Calculated properties

Calculations on CrCs₄S₄ (space group I-42m, No. 121) with optB88-vdW yield a largest spin moment on one atom of 1.770 μB. With HSE, we obtain for NiV₃O₈ (space group Cm, No. 8) a largest spin moment on one atom of 1.715 μB. With PBE+U, we obtain for Zn₂Mn₃LiO₈ (space group C2/c, No. 15) a largest spin moment on one atom of 3.860 μB. Calculations on ordered VSe₁.₇₅S₀.₂₅ (space group P3m1, No. 156) ((0001)-layered antiferromagnetic order) with HSE06+D3(BJ) yield a largest spin moment on one atom of 1.443 μB. Calculations on NiF₃ (space group R-3, No. 148) with PBEsol+SOC yield a largest spin moment on one atom of 1.231 μB and a largest orbital moment on one atom, in size of 0.091 μB. Calculations on Mn₂La₃O₇ (space group I4/mmm, No. 139) with r²SCAN (remark: doubtful: differences from other cells or methods may come from unequal k-meshes, smearings or other settings) yield a largest spin moment on one atom of 3.770 μB. Calculations on NiSr₃N₂O (space group P4/mmm, No. 123) ((001) in-plane biaxial strain of -0.75%) with PBEsol+SOC yield a largest spin moment on one atom of 0.933 μB and a largest orbital moment on one atom, in size of 0.015 μB. With PBEsol+SOC, we obtain for Ga₂CoSSe₃ (space group P1, No. 1) (remark: not the ground state) a largest spin moment on one atom of 2.222 μB and a largest orbital moment on one atom, in size of 0.168 μB. Calculations on MoV₂Se₆ (space group P-6m2, No. 187) with r²SCAN+rVV10 yield a largest spin moment on one atom of 1.125 μB. With HSE, we obtain for Cr₂Ti₃C₂N₃ (space group I4mm, No. 107) a largest spin moment on one atom of 2.713 μB. With HSE, we obtain for Rh₂FeS₄ (space group P-1, No. 2) (lattice fixed to that of FeRh₂Se₄) a largest spin moment on one atom of 3.608 μB. With OFR2, we obtain for α-oxygen (O) (input structure in space group C2/m) a largest spin moment on one atom of 0.809 μB.